Computed values

scalar-relativistic r2SCAN run on pair of neutral Ca and Mn atoms in vacuum, lowest-energy electronic state found finished: ε_HOMO(R = 1.8 Å) = -3.43 eV, ε_HOMO(R = 2 Å) = -3.06 eV, ε_HOMO(R = 2.2 Å) = -2.73 eV, ε_HOMO(R = 2.4 Å) = -3.30 eV, ε_HOMO(R = 2.6 Å) = -3.27 eV, ε_HOMO(R = 2.8 Å) = -2.96 eV
scalar-relativistic r2SCAN run on pair of neutral Ne and Sc atoms in vacuum, lowest-energy electronic state found finished: ε_HOMO(R = 1.5 Å) = -3.25 eV, ε_HOMO(R = 1.6 Å) = -3.33 eV, ε_HOMO(R = 1.8 Å) = -3.48 eV, ε_HOMO(R = 2 Å) = -3.51 eV, ε_HOMO(R = 2.2 Å) = -3.33 eV, ε_HOMO(R = 2.4 Å) = -3.45 eV